CuAgB2O4 [C2, no. 5] was studied in rVV10, where its bulk modulus equals 69 GPa.

Within DFT (r2SCAN), Hf2RuN [Immm, no. 71] is found to have a bulk modulus of 174 GPa.

Within DFT (PBEsol), Sc3SiC [Pm-3m, no. 221] is found to have a bulk modulus of 116 GPa.

Within DFT (LDA), K2AlH5 [P4/mmm, no. 123] is found to have a bulk modulus of 25 GPa.

Within DFT (PBEsol), InGa2Al2As5 [I-4m2, no. 119] is found to have a bulk modulus of 67 GPa.

Within DFT (PBEsol), SrInGeH [P3m1, no. 156] is found to have a bulk modulus of 45 GPa.

Within SevenNet-0 (machine-learned potential), Pb3Sn3Se2Te4 [C2/m] is found to have a bulk modulus of 39 GPa.

Within DFT (PBEsol), GaAl3N2P2 [P3m1, no. 156] is found to have a bulk modulus of 114 GPa.

AgCu2SbSe4 [I-42m, no. 121] was studied in DFT (PBEsol), where its bulk modulus equals 64 GPa.

Within SevenNet-0 (machine-learned potential), CoSnCl4F2 [P-1, no. 2] is found to have a bulk modulus of 25 GPa.

YScZn4 [C2/m] was studied in DFT (r2SCAN), where its bulk modulus equals 75 GPa.

SnGe2Sb2Te6 [R3m, no. 160] was studied in rVV10, where its bulk modulus equals 32 GPa.

Ba2Au2In [Immm, no. 71] was studied in DFT (PBEsol), where its bulk modulus equals 44 GPa.

Within PET-OMAD-S+D3(BJ) (machine-learned potential), tetraarsenic pentasulfide [P21, no. 4] is found to have a bulk modulus of 20 GPa.

Within DFT (r2SCAN), ZrPtSi [Pnma] is found to have a bulk modulus of 197 GPa.

Within DFT (r2SCAN), ScPd2Cu [P4/mmm, no. 123] is found to have a bulk modulus of 151 GPa.

Within r2SCAN+rVV10, W3SSe5 [P3m1] is found to have a bulk modulus of 44 GPa.

Within DFT (PBEsol), CuAu-ordered copper aluminum selenide is found to have a bulk modulus of 74 GPa. In the lab, CuAlSe2 (chalcopyrite, I-42d) shows a bulk modulus of 84 GPa.

Zr2TaSi6 [C222] was studied in DFT (PBEsol), where its bulk modulus equals 159 GPa.

ZrInSi2 [P4/mmm, no. 123] was studied in DFT (PBEsol), where its bulk modulus equals 108 GPa.

Within DFT (PBEsol), Ta3In [P4/mmm, no. 123] is found to have a bulk modulus of 169 GPa.

AgCu5 [P4/mmm, no. 123] was studied in WC, where its bulk modulus equals 171 GPa.

Within DFT (PBEsol), Zr3In2Al [P4/mmm, no. 123] is found to have a bulk modulus of 106 GPa.

LuAgSSe [R-3m] was studied in MACE-MPA-0 (machine-learned potential), where its bulk modulus equals 62 GPa.

Within DFT (PBEsol), CsRbAgSb [P21/m, no. 11] is found to have a bulk modulus of 16 GPa.

LaAg2Au2In [Imm2] was studied in DFT (PBEsol), where its bulk modulus equals 104 GPa.

ScGaAl2N4 [Cmmm, no. 65] was studied in DFT (PBEsol), where its bulk modulus equals 239 GPa.

Within PET-OMAD-S (machine-learned potential), KNa2Au3SbAs [R3m] is found to have a bulk modulus of 31 GPa.

LiCuHgSnS4 [I-4, no. 82] was studied in MACE-MPA-0 (machine-learned potential), where its bulk modulus equals 44 GPa.

NiSb2 [Pnnm] was studied in DFT (r2SCAN), where its bulk modulus equals 96 GPa.

Within DFT (PBEsol), In3Ga2Al2P7 [R3m] is found to have a bulk modulus of 76 GPa.

Within DFT (PBEsol), BaZn2Si [R-3m, no. 166] is found to have a bulk modulus of 48 GPa.